First-principles data

* substitutional Cu on an Si site at the coincidence interface between tetragonal MoSi₂(110) and Ti(0001), most stable site, one solute atom per 0.71 nm², matched at 4:9 surface cells, rotated by 0.1°, Ti strained by 2.8% and 2.5%: r²SCAN (remark: an idealized interface, with no sites tried inside the Ti; a lower structure may exist; a lower, rearranged form isn't counted) shortest Cu–Si interatomic distance involving the solute 2.48 Å, shortest Cu–Ti interatomic distance involving the solute 2.58 Å, shortest Cu–Mo interatomic distance involving the solute 2.66 Å, Hirshfeld-projected local moment on the Cu impurity atom 0.00 Bohr magnetons, Voronoi atomic volume of segregated Cu 14.0 Å³